1. the reaction Ir(hfac)(CO)2* → Ir(hfac)(CO)* + CO* on Ir(211) precovered with 5.5 H per nm², 1.82 nm² cell, hfac: hexafluoroacetylacetonate: harmonic transition-state theory on RPBE//rev-vdW-DF2 (remark: may be too fast, as any rise to the separated fragments isn't counted) log10 kf(200 °C) in s⁻¹ 12.5, log10 kf(300 °C) in s⁻¹ 12.6, log10 kf(400 °C) in s⁻¹ 12.6, common logarithm of the reaction probability per surface collision from the gas phase at 300 °C, layer blocking not included -4.3
2. N(CH3)2 ligand loss, Al(N(CH3)2)2(C5H5)(ads) → Al(N(CH3)2)(C5H5)(ads) + N(CH3)2(ads), on the Al-terminated NiAl(100) surface: harmonic transition-state theory on r2SCAN+rVV10//rev-vdW-DF2 (remark: the same calculation in rev-vdW-DF2 missed its lab check on barriers; an adsorbate's ring lies on the surface, and has nearly left its metal) log10 kf(200 °C) in s⁻¹ 4.6, log10 kf(300 °C) in s⁻¹ 6.1, log10 kf(400 °C) in s⁻¹ 7.3, 300 °C reverse rate constant per site at unit coverages, log10(k/s⁻¹) 4.0
3. the reaction Ru(CH2CHCH2)2(cod)* → Ru(CH2CHCH2)(cod)* + CH2CHCH2* on Ru(0001) precovered with 7.5 NH per nm², 1.59 nm² cell, cod: 1,5-cyclooctadiene: harmonic transition-state theory on rev-vdW-DF2 (remark: this method missed its lab check on clean surfaces' barriers; the layer has a lower arrangement that the search missed; may be too fast, as any rise to the separated fragments isn't counted) log10 kf(200 °C) in s⁻¹ 0.1, log10 kf(300 °C) in s⁻¹ 2.5, log10 kf(400 °C) in s⁻¹ 4.1, common logarithm of the reaction probability per surface collision from the gas phase at 300 °C, layer blocking not included -8.0
4. reaction Al(C2H5)2(Cp)* → Al(C2H5)(Cp)* + C2H5* on Al-terminated θ-CuAl2(001): harmonic transition-state theory on r2SCAN+rVV10//rev-vdW-DF2 (remark: the same calculation in rev-vdW-DF2 missed its lab check on barriers; an adsorbate's ring lies on the surface, and has nearly left its metal) log10 kf(200 °C) in s⁻¹ 9.8, log10 kf(300 °C) in s⁻¹ 10.3, log10 kf(400 °C) in s⁻¹ 10.7
5. the reaction chd* → cyclo[CH2CHCHCHCHCH]* + H* on Rh(111) precovered with 11.9 H per nm², 1.01 nm² cell, chd: 1,3-cyclohexadiene: harmonic transition-state theory on r2SCAN+rVV10//rev-vdW-DF2 (remark: the same calculation in rev-vdW-DF2 missed its lab check on clean surfaces' barriers; the slab's lower magnetic state isn't used; may be too fast, as any rise to the separated fragments isn't counted) log10 kf(200 °C) in s⁻¹ 8.9, log10 kf(300 °C) in s⁻¹ 9.5, log10 kf(400 °C) in s⁻¹ 10.0
6. dissociation of adsorbed MoOCl4 into adsorbed MoCl4 and O on Al-precovered Mo(110) (14.3 Al atoms per nm²), surface cell area 1.12 nm²: harmonic transition-state theory on rev-vdW-DF2 (remark: this method missed its lab check on clean surfaces' barriers; it may split as it lands; the saddle has no imaginary mode on a rigid slab; may be too fast, as any rise to the separated fragments isn't counted) log10 kf(200 °C) in s⁻¹ 8.5, log10 kf(300 °C) in s⁻¹ 9.2, log10 kf(400 °C) in s⁻¹ 9.7
7. CNH(a) → CN(a) + H(a) on RuAl(110)-Al/Ru: harmonic transition-state theory on optB88-vdW//rev-vdW-DF2 (remark: the same calculation in rev-vdW-DF2 missed its lab check on barriers) log10 kf(200 °C) in s⁻¹ 7.6, log10 kf(300 °C) in s⁻¹ 8.5, log10 kf(400 °C) in s⁻¹ 9.1, 300 °C reverse rate constant per site at unit coverages, log10(k/s⁻¹) 6.7
8. the reaction SiCl4* → SiCl3* + Cl* on Ni/Si-terminated NiSi(111) precovered with 1.7 CH2CHCH2 per nm², 1.16 nm² cell: harmonic transition-state theory on RPBE//rev-vdW-DF2 (remark: DFT didn't follow the whole path; may be too fast, as any rise to the separated fragments isn't counted; the reactant is unbound in this method, so this means little) log10 kf(200 °C) in s⁻¹ 3.5, log10 kf(300 °C) in s⁻¹ 5.0, log10 kf(400 °C) in s⁻¹ 6.1